| compound | method | remark | Si–V pair migration energy along [001] (Cu sites) [eV] | Si–V pair migration energy along [1-20] (Cu sites) [eV] | activation energy for migration of the Si interstitial or interstitialcy along [001] [eV] | activation energy for migration of the Si interstitial or interstitialcy along [1-20] [eV] |
|---|---|---|---|---|---|---|
| diffusion of Si along the fcc Cu Σ5 (210)[001] symmetric tilt GB | RPBE | the same calculation in r2SCAN missed its lab check | 0.58 | 0.64 | 0.60 | 1.04 |